Simulation summary

a-InGaZnO4 at a low density of 5.53 g/cm³, O atom (of a hydroxyl; neighbours In at 2.13 Å (which has 4 O), In at 2.25 Å (6 O), In at 2.40 Å (6 O); H at 0.978 Å; 0.98 Å from the defect) at an O vacancy holding two H (charge +2; as one H on metal and a hydroxyl; the missing O was bonded to 2 In and 2 Zn; nearest metals In at 1.9 Å, In at 2.1 Å, Zn at 2.4 Å, Zn at 3.1 Å and Ga at 3.6 Å) by r2SCAN ΔSCF (remark: a learned potential made the glass; without the cell's charged background, about 0.2 eV higher per unit of positive charge) => core-level O 1s binding-energy shift (relative to its element's mean in the defect-free film) 1.75 eV
bare tetragonal W2N(001), of the β-Mo2N type, reaction MoO2Cl2 → MoO2Cl* + Cl*, 1.46 nm² cell by r2SCAN+rVV10 (remark: this method missed its lab check on barriers; a lower path may exist; the slab has a lower form) => activation barrier (from the adsorbed state) 0.45 eV, transition-state energy (relative to the separated reactants) -6.50 eV
NO on unpassivated, bare Ni(111), coverage 1.20 per nm², intact by vdW-DF2 (remark: the same calculation in r2SCAN+rVV10 missed its lab check) => adsorption energy (negative if bound) -1.99 eV
tetragonal perovskite barium titanium oxide, Cr replacing Ti by r²SCAN (remark: the perfect host is probably unstable at 0 K) => local moment on the Cr atom (charge -1, in its PAW sphere) 2.56 μB
CN/CoSi2(110), Co/Si-terminated surface, 1.21 nm² cell by rev-vdW-DF2 (remark: not checked against measurements) => mean formation energy per adsorbate (10.7 per nm², against CH4(g), NH3(g) and H2(g)) 2.88 eV, mean formation energy per adsorbate (11.5 per nm², against CH4(g), NH3(g) and H2(g)) 3.02 eV, mean formation energy per adsorbate (13.2 per nm², against CH4(g), NH3(g) and H2(g)) 3.25 eV
rhombohedral LaAlO3 [R-3c], Mg on Al's site, in its lowest form at each charge by HSE (remark: rough, as the host's stress is far from linear; not checked against measurements) => relaxation volume (charge 0) 7.8 Å³
polar orthorhombic Hf0.5Zr0.5O2 (space group 29) with cation-site Ca at 3.12% and compensating O vacancies on 1.56% of the O sublattice, (111) film at +3% biaxial strain, one quasi-random Zr16Hf15CaO63 cell, uniform polarization reversal with the polar and spacer layers swapping roles by r²SCAN (remark: the same calculation in r2SCAN+rVV10 missed its lab check; real films switch at far lower fields) => intrinsic coercive field from the path's steepest slope (forward) 8.7 MV/cm, intrinsic coercive field from the path's steepest slope (backward) 7.8 MV/cm
C2H5(ads) → CH3(ads) + CH2(ads) on Ir(111) by rev-vdW-DF2 => C-C distance in the transition state (breaking bond) 1.88 Å, magnitude of the transition state's imaginary frequency (rigid slab) 552 cm-1, net Bader charge on the adsorbate in the transition state -0.07 e, zero-point correction to the forward barrier -0.08 eV
clean Co(0001), F atom (in F4S; bonded to S, and to Co of the surface) of reacted SF6 (split into F4S (on Co) and 2 × F (on Co)), coverage 1.19 per nm² by r2SCAN+rVV10 (remark: other products may be lower) => bond length F-S 1.84 Å, bond length F-Co (to the surface) 2.13 Å, height above the adsorbate-free surface's top heavy atom 2.2 Å
otherwise clean Si(001)-2×1 under +1.5% in-plane strain, reaction SiH3* → SiH2* + H* (decomposition of an adsorbed fragment; the group's H moves to a surface Si atom that is three or more bonds from its site, and its Si atom bonds to a surface Si atom that is two bonds from its site) at the two atoms of one dimer (Si-SiH3 and Si-H), 2.44 nm² cell by transition-state theory on rev-vdW-DF2//r2SCAN+rVV10 (remark: r2SCAN+rVV10 missed its lab check on barriers; a bare dimer is flat rather than buckled in some state; a lower path may exist; a spin crossing wasn't calculated; on this stretched face a flat dimer may be lower) => log10 of the rate constant of crossing the barrier in s⁻¹ (400 °C) 5.6, log10 of the rate constant of crossing the barrier in s⁻¹ (600 °C) 7.2, log10 of the rate constant of crossing the barrier in s⁻¹ (800 °C) 8.2, log10 of the rate constant of crossing the barrier in s⁻¹ (1000 °C) 8.9
Pca2₁ ZrO2 with Gd on 3.12% and Ta on 3.12% of the cation sites, stress-free, one quasi-random Zr30GdTaO64 cell by DFT-LDA (remark: not checked against measurements) => lattice constant a 5.218 Å, lattice constant b 5.023 Å, lattice constant c 5.037 Å
ligand redistribution SiF4(g) + Zn(C2H5)2(g) → SiF3CH2CH3(g) + Zn(C2H5)F(g) by ωB97M-V//ωB97X-D3(BJ) (remark: not checked against measurements) => activation enthalpy at 298 K (from separated reactants, singlet path) 73.9 kJ/mol